DFT results

Crystal	Symmetry	Functional	MLIP-predicted lowest ω$_{opt}$(Γ) (< 0 if imaginary) [cm^-1]	ω$_{max}$(Γ) (MLIP, no LO-TO splitting) [cm^-1]	Phonon ω$_{min}$ over cell-doubling q (ML potential, < 0 if imaginary) [cm^-1]	Largest imaginary phonon frequency from a machine-learning potential (given as negative, 0 if none) [cm^-1]	Highest phonon frequency from a machine-learned interatomic potential [cm^-1]
AlCoSi	P6$_3$/mmc, no. 194	a learned potential, harmonic, on a structure that the potential relaxed and DFT didn't	-147	403	-132	-147	430